| Compound | Space group | Theory | Remark | Result |
|---|---|---|---|---|
| Sc4GaAsSe2 | P2/m | r2SCAN | - | heat of formation -1.48 eV atom⁻¹ |
| brownmillerite Sr2Fe2O5 | Pbcm | r²SCAN+U shifted to the HSE06 gap | - | zero-frequency electronic refractive index 2.04; electronic dielectric constant 4.15; refractive index n (λ = 589 nm) 2.12; long-wavelength refractive-index anisotropy 0.042; birefringence at 589 nm 0.049; V_d 17 |
| Sc3Bi2Se | C2/m | r²SCAN+rVV10 | metallic, and in good metals electrons carry most of the heat | B/G 1.68; longitudinal sound velocity v_L 4.24 km s⁻¹; transverse sound velocity 2.44 km s⁻¹; average speed of sound 2.71 km s⁻¹; characteristic Debye temperature Θ 278 K; κ_min 0.60 W m-1 K-1 |
| RbAg2F6 | P4/mmm | r2SCAN | - | heat of formation -1.69 eV atom⁻¹ |
| orthorhombic GdMn2O5 | - | r²SCAN+U | - | 2p orbital population per O atom (occupied states) 5.0; occupied O 2p band center relative to the valence band maximum -3.07 eV |
| SrIrGa4 | Cmcm | r2SCAN | - | reflectance at 450 nm 60 %; reflectance at 550 nm 63 %; reflectance at 633 nm 66 %; reflectance at 650 nm 66 % |
| Cs2TiIBr5 | I4mm | r²SCAN+rVV10 | - | ab-plane effective electron mass 3.6 m_e; conduction-band effective mass along c 2.2 m_e |
| YHg2 | P6/mmm | r2SCAN | - | free-carrier plasma frequency 5.27 eV; rms Fermi velocity ⟨v_F²⟩^(1/2) 6.95 ×10⁵ m/s; interconnect figure of merit ρλ 13.3 ×10⁻¹⁶ Ω m²; smallest principal plasma frequency 4.55 eV; maximum plasma energy ħω_p 6.49 eV; electrical resistivity times electron mean free path (ρ·λ) for transport along the best axis 8.68 ×10⁻¹⁶ Ω m² |
| Ti2Co5AlB2 | P4/mbm | r2SCAN | - | 2p orbital population per B atom (occupied states) 2.7; occupied B 2p band centre relative to E_F -4.68 eV |
| CaAg6Zn6 | Immm | r2SCAN | - | electronic density of states at the Fermi level N(E_F) 0.30 per eV per atom |
| InAl2N3 | Cmc21 | r2SCAN | - | c-axis hole effective mass 0.87 m_e; m_h* along b 2.8 m_e; m_h* (∥ a) 2.9 m_e |
| LaInGe2 | P42mc | r2SCAN | - | perceptual lightness L* 79; redness (a*) 3; yellowness (b*) -4; C*_ab 5 |
| Pd12Au3Sn | P4/mmm | r2SCAN | - | bare Drude plasma energy 4.76 eV; smallest principal Drude plasma energy ħω_p 4.46 eV; −ε_1/ε_2 at 633 nm 0.59; solar energy absorption of an opaque layer 31 %; visible transmittance T_vis at a film thickness of 10 nm 26 %; hyperbolic bandwidth 0.00 eV |
| CaCu2O4 | Pbcm | r2SCAN | - | CBM effective mass 1.20 m_e |
| Na2CeF6 | P321 | r2SCAN | - | average atomic basin volume of sodium from Bader analysis 8.2 Å³; average atomic basin volume of cerium from Bader analysis 14.1 Å³; average atomic basin volume of fluorine from Bader analysis 13.6 Å³ |
| CeCl3F | C2/m | r²SCAN+rVV10 | - | energy separation ΔE to the next valence band 0.00 eV |